Computed values

* hexagonal BaCu2Sn [P63/mmc]: r2SCAN average Bader volume per Ba atom 30.7 Å^3, average Bader volume per Cu atom 19.0 Å^3, average Bader volume per Sn atom 30.8 Å^3
* tetragonal FeGeK2O4 [I-4]: r2SCAN+U shifted to the HSE06 gap refractive index extrapolated to infinite wavelength 1.74, electronic contribution to the dielectric constant 3.02, RI at 589 nm 1.77, optical anisotropy Δn in the long-wavelength limit 0.004, birefringence value (Δn) at λ = 589 nm 0.008, Abbe number V_d 32
* monoclinic NbO5Sb [C2/c]: r2SCAN average Bader volume per Nb atom 9.1 Å^3, average Bader volume per Sb atom 8.8 Å^3, average Bader volume per O atom 13.6 Å^3
* Rh2AsO6 [Pnnm]: r2SCAN main component V_zz of the EFG tensor at Rh -0.72 ×10²¹ V/m², electric field gradient asymmetry η at the rhodium nucleus 0.07, main component V_zz of the EFG tensor at As -4.10 ×10²¹ V/m², electric field gradient asymmetry η at the arsenic nucleus 0.97, magnitude of the As quadrupole coupling constant 30.9 MHz, position of the highest-frequency peak in the arsenic NQR spectrum 17.7 MHz
* rhombohedral Ca2InMg3 [R-3m]: r2SCAN (remark: metallic, and in good metals electrons carry most of the heat) K/G 1.43, longitudinal sound velocity v_L 5.02 km/s, transverse sound velocity 3.02 km/s, Debye-averaged speed of sound 3.34 km/s, Debye temperature T_D 330 K, minimum lattice thermal conductivity 0.68 W/(m K)
* monoclinic Bi8I3Pt5 [C2/m]: r2SCAN+rVV10 elastic constant C44 29.5 GPa, elastic constant C55 17.1 GPa, elastic constant C66 12.1 GPa, elastic constant C15 -5.2 GPa, elastic constant C25 -1.6 GPa, elastic constant C35 14.2 GPa
* orthorhombic Co6VZn5 [Cmmm]: r2SCAN average partial charge on vanadium by Bader partitioning 1.02 e, average partial charge on cobalt by Bader partitioning -0.25 e, average partial charge on zinc by Bader partitioning 0.10 e
* tetragonal H6LiN3Na2 [P42/m]: r2SCAN K/G 1.71, longitudinal sound velocity v_L 5.62 km/s, transverse sound velocity 3.23 km/s, Debye-averaged speed of sound 3.58 km/s, Debye temperature T_D 519 K, minimum lattice thermal conductivity 1.6 W/(m K)